Computed values

r²SCAN+SOC predicts that a neutral Au-on-Pd antisite (site 1 of 6) in Pd15AuIn4 (P4/mmm, tetragonal) (vs. pure elements, 40 atoms/cell) (remark: doubtful: it includes the strain energy of another functional's geometry) has a ΔEf of -0.17 eV.
GGA-PBEsol predicts that CaAg2TeSe4 (Imma, orthorhombic) has an E_form of -0.48 eV atom⁻¹.
r²SCAN predicts that a (001) film of ZrAgAl (about 11 Å thick (on the ordered crystal's own axes), with Hg for the outermost Ag) has a density of states within about 0.2 eV of the Fermi energy of 0.542 states/eV per atom.
r²SCAN gives a neutral F interstitial in MgHgZnSe3 (P3m1) (24-atom cell, from the pure elements) a ΔEf of -2.76 eV.
DFT-LDA gives a neutral Se vacancy (site 2 of 3) in Hf2VS3Se3 (P1) (36-atom cell) a density of states within about 0.4 eV of the Fermi energy of 0.384 states/eV per atom, a spin polarisation in the vicinity of the Fermi level of 60.35 %, a total spin magnetic moment of the cell of 5.962 Bohr magnetons and a maximum site-projected spin moment of 1.510 Bohr magnetons.
r²SCAN+D4 gives the (010) surface of strontium sulfite (SrSO3) (P2_1/m, monoclinic) (10.5-Å-thick slab) an electron affinity (EA) of 1.49 eV.
revTPSS predicts that a Sn dopant on an Y site in YInSe2 (R-3m, rhombohedral) (sublattice concentration 1/7) (remark: doubtful: it includes the strain energy of another functional's geometry) has an energy of substitution of 4.04 eV.
r²SCAN gives a neutral missing Se atom (site 1 of 2) in a sheet of Zr3Se4Te2 (27-atom supercell) a vacuum work function of 4.81 eV.
GGA-PBEsol gives a (110) film of RhPtPd2Ga2 (about 7 Å thick (on the ordered crystal's own axes), with Sn for the outermost Ga) a vacuum work function of 4.64 eV.
r²SCAN predicts that IrRh4Al5 (P4/mmm, tetragonal) has a density of states within about 0.4 eV of the Fermi energy of 0.292 states/eV per atom.
r²SCAN predicts that the (010) surface of ordered Cd0.5Hg0.5S (Pmc2_1, orthorhombic) (21.5-Å-thick slab) has an ionization potential of 6.08 eV.
HSE predicts that a Rb dopant on a K site in K2LiNiF6 (Fm-3m, cubic) (sublattice concentration 1/6) (remark: doubtful: the cells may differ in a second way, such as a distortion that only some of them made, so their differences needn't come from the stated change) has an energy of substitution of 0.36 eV.
AM05 gives the (100) surface of inverse trirutile Cr2WO6 (P42/mnm) (9.1 Å film) (remark: not the ground state) an electron affinity (EA) of 5.23 eV.
GGA-PBEsol gives the (11-20) surface of Pt2NiSi4 (R-3m, rhombohedral) (9.4-Å-thick slab) a vacuum work function of 4.97 eV.
r²SCAN predicts that ZrNbCN (P3m1, trigonal) has a lattice constant a of 3.136 Å and a c-axis lattice parameter of 16.59 Å.
r²SCAN predicts that Sc4Te3Se (Pm-3m) has a volume per atom of 24.4 Å3/atom.
HSE predicts that the (100) surface of Ca2MgSe3 (Immm, orthorhombic) (6.1-Å-thick slab) has an electron affinity (EA) of 3.39 eV.
HSE gives Ge5Si (P2_1, monoclinic) a calculated min. direct gap of 1.143 eV.
r²SCAN+D4 gives a Bi dopant on a Se site in Ag3TeSe3Br (R3m, rhombohedral) (sublattice concentration 1/12) a total spin magnetic moment of the cell of 1 Bohr magnetons and a maximum site-projected spin moment of 0.335 Bohr magnetons.
r²SCAN+rVV10 gives SnGeS3 (P2_1/c, monoclinic) a conduction-band effective mass of 1.05 mₑ.
r²SCAN+D3(BJ) predicts that a sheet of Ga2TeSe (C2/m) (1 layer) has a hole conductivity effective mass (directional harmonic mean) of 2.711 mₑ.
vdW-DF2 predicts that a two-dimensional crystal of ordered In0.75Ga0.25Se0.75S0.25 (Pmc2_1, orthorhombic) (1 layer thick) has an electron affinity (EA) of 4.67 eV.
PBE0 gives Y2VAsO8 (I-4m2, tetragonal) a calculated band gap of 5.76 eV.
EV93 gives the (100) surface of Rh3Cu (I4/mmm) (9.3 Å film) a density of states within about 0.2 eV of the Fermi energy of 1.800 states/eV per atom.
SOGGA gives the (010) surface of Co2Pd2Ni3 (Imm2, orthorhombic) (8.8-Å-thick slab) a density of states within about 0.2 eV of the Fermi energy of 1.378 states/eV per atom, a spin polarisation in the vicinity of the Fermi level of -76.24 % and a maximum site-projected spin moment of 2.004 Bohr magnetons.
HSEsol predicts that a two-dimensional crystal of ZrPt2Se5Te (Cm, monoclinic) (1 layer thick) (remark: doubtful) has an ionization potential of 5.59 eV.
r²SCAN predicts that the (100) surface of CaRuAsF (P4/nmm, tetragonal) (6.0-Å-thick slab) has a density of states within about 0.2 eV of the Fermi energy of 0.483 states/eV per atom.
HSE predicts that the (110) surface of RhPdNiAl (F-43m) (6.3 Å film) (remark: doubtful) has a vacuum work function of 4.56 eV.
r²SCAN predicts that a thin (001)-oriented layer of NbIr (thickness ≈ 10 Å, Hf substituted for the outermost Nb) has a vacuum work function of 4.05 eV.
HSEsol predicts that the (111) surface of L12 YbTl3 (5.4-Å-thick slab) (remark: doubtful: it includes the strain energy of another functional's geometry) has a γ_surf of 0.52 J m-2.
vdW-DF-cx predicts that Y8Nb4Ir16GaSi11 (Imm2, orthorhombic) has a density of states within about 0.4 eV of the Fermi energy of 0.566 states/eV per atom.
optB86b-vdW predicts that a neutral missing Ni atom in Ca2NiSn2 (C2/m, monoclinic) (30-atom supercell) has a density of states within about 0.4 eV of the Fermi energy of 0.563 states/eV per atom.